tetragonal NdBi2O4Cl (space group P4/mmm)
functional: BEEF-vdW
total magnetic moment per atom: 0.37 μB per atom

monoclinic MnGeSe4 (space group C2/m), spins antiparallel between neighbouring (110) planes
functional: rVV10
total magnetic moment per atom: 0.00 μB per atom

trigonal FeMnCo2Pt8 (space group P-31m), in the FeMnCo2Ni8 lattice
functional: HSE06
total magnetic moment per atom: 1.05 μB per atom

BaDyO6I (space group P312)
functional: PBEsol
total magnetic moment per atom: 0.56 μB per atom

rhombohedral ZnCuHf2O6 (space group R3)
functional: rMS-RPBEl
total magnetic moment per atom: 0.10 μB per atom

orthorhombic WMn2B4 (space group Immm), +4.5% (010) biaxial strain, out-of-plane dimension fixed
functional: r2SCAN
total magnetic moment per atom: 0.73 μB per atom

tetragonal NdCuSn3 (space group I4mm)
functional: HSE06
remark: not the ground state
total magnetic moment per atom: 0.65 μB per atom

trigonal TiMnTe4 (space group P-3m1), +3% (0001) biaxial strain, out-of-plane dimension fixed
functional: rev-vdW-DF2
total magnetic moment per atom: 0.46 μB per atom

orthorhombic Ba2MnS3 (space group Pnma)
functional: vdW-DF2
remark: not the ground state
total magnetic moment per atom: 0.83 μB per atom

cubic CsNiF3 (space group Pm-3m)
functional: PBEsol+U
total magnetic moment per atom: 0.00 μB per atom
experimental value: CsNiF3 (phase not stated): saturation moment per atom 0.12 μB (4.2 K, not the form ordering near 2.7 K)

Fe4PtMn4 (space group I4/mmm)
functional: mBEEF
total magnetic moment per atom: 3.07 μB per atom

cubic MnFeRhGe (space group F-43m), under biaxial strain of -1.6% in the (111) plane
functional: PBEsol
total magnetic moment per atom: 1.01 μB per atom

FePtNi4 (space group C2/m)
functional: MVS
total magnetic moment per atom: 1.06 μB per atom

orthorhombic Ba3Mn2O5 (space group Immm)
functional: HSE06
total magnetic moment per atom: 0.69 μB per atom

hexagonal MnNi5 (space group P-62m), under biaxial strain of -0.75% in the (0001) plane
functional: HSE12s
total magnetic moment per atom: 1.61 μB per atom

trigonal Ti2Ru (space group P-3m1)
functional: r2SCAN
total magnetic moment per atom: 0.42 μB per atom